Simulation summary

Task: estimate the HSE06 result for an O vacancy near the interface of HfO2 on In-terminated InP(001) (0.3 Å into the amorphous HfO2 from interface 1, the upper cation-terminated (001) face of InP against HfO2, at a site bonded to 1 Hf + 2 In) (remark: one site in one model).
Answer: net spin moment of the cell at charge +1 1 Bohr magnetons, d_min(Hf-In) across the vacancy, q = +1 3.02 Å and peak single-atom spin from Hirshfeld population analysis, on In, in the +1 charge state 0.36 Bohr magnetons